Computed values

- Zn6S5Se [#160]: PET-OMAD-S (machine-learned potential) E_f -0.80 eV per atom
- B4N3As [Amm2]: WC (remark: doubtful: it includes the strain energy of another functional's geometry) E_f -0.55 eV per atom
- YbRuIn2 [#63], on the lattice of YbNiIn2: DFT-HSE06 calculated Eg 0.00 eV
- Ta2W4C3N3 [#156]: PET-OMat-S (machine-learned potential) elastic tensor component C44 166.7 GPa, isotropic Poisson ratio (VRH) 0.258, polycrystalline P-wave velocity 6.381 km/s, polycrystalline shear wave velocity 3.646 km/s, θD from elastic constants 546.7 K
- SrAg3Ga [I4mm]: DFT-r2SCAN E_f -0.24 eV per atom
- CrFe3Se4 [#215]: DFT-PBEsol (remark: doubtful) ρ 5.619 g/cm³, mean nearest-neighbour distance 2.351 Å, length of lattice vector a 5.409 Å, Se-site bond length averaged over the 4 nearest neighbours 2.353 Å
- VFeCoAu [#47]: DFT-PBEsol (remark: doubtful) E_f -0.01 eV per atom
- CdI2-type HfSe2: DFT (LDA) directionally averaged hole effective mass (harmonic mean) 0.230 m_e
- CdBe2HgSe4 [#121]: DFT-PBEsol directionally averaged hole effective mass (harmonic mean) 0.224 m_e
- rock-salt PbTe [#225]: DFT-r2SCAN polycrystalline shear modulus in the Voigt-Reuss-Hill approximation 26.31 GPa, Young's modulus (Voigt–Reuss–Hill average) 65.30 GPa, energy relative to the NiAs-type phase -40.61 meV per atom, isotropic Poisson ratio (VRH) 0.241, polycrystalline P-wave velocity 3.111 km/s, polycrystalline shear wave velocity 1.817 km/s [measured: shear modulus = 22 GPa (cubic, polycrystal, 293 K, isotropic average from single-crystal data), Young's modulus = 54.1 GPa (300 K, ultrasonic pulse-echo), Poisson's ratio = 0.26, longitudinal speed of sound = 2900 m/s (NaCl type), transverse speed of sound = 1.559 km/s]
- LuMn2Si2 [#139]: SCAN+rVV10 (remark: doubtful: it includes the strain energy of another functional's geometry) E_f -0.62 eV per atom
- Li2UO3 [C2/m]: SevenNet-0 (machine-learned potential) (remark: without LO-TO splitting) highest optical phonon frequency at Γ 534 cm^-1
- MnFePtNi5 [Amm2], +1% uniaxial strain along [100]: DFT-HSE06 density of electronic states g(E) within roughly 0.2 eV on either side of the Fermi level 0.151 states/eV per atom, spin polarization around the Fermi energy 28.74 %, maximum atom-resolved spin moment 3.931 μB
- ordered Ta0.5Nb0.5N [#44]: WC calculated minimum direct band gap 0.647 eV
- Zn3CdGa2N2O4 [P1], +1.5% uniaxial strain along [100]: DFT-HSE06 calculated minimum direct band gap 2.135 eV
- SrPtF6 [#225]: DSH calculated Eg 9.26 eV
- MnCo3Al2 [#164], +3% uniaxial strain along [0001], other dimensions held: PET-OMat-S (machine-learned potential) ΔE vs. the undeformed cell 10.68 meV per atom, applied uniaxial stress (σ > 0 for tension) 9.384 GPa
- AgCu2SbTe4 [#121]: DFT-HSE06 (remark: doubtful) calculated Eg 0.30 eV
- TiMoCo4Ag2 [#115]: DFT-HSE06 average volume per atom 12.8 Å^3/atom
- VCoSi [#189], on the lattice of MnCoSi: OFR2 magnetic moment 0.29 μ_B/atom
- Ir3InB [#166]: DFT-r2SCAN average volume per atom 14.5 Å^3/atom
- CsTlRuBr6 [#119]: DFT-PBEsol calculated Eg 0.00 eV
- Ga2AlPAs2 [#44], -1% biaxial strain in the (010) plane: GW (G0W0 from PBEsol) calculated minimum direct band gap 1.986 eV
- InAlO3 [#161]: TASK conduction-band effective mass 0.35 m_e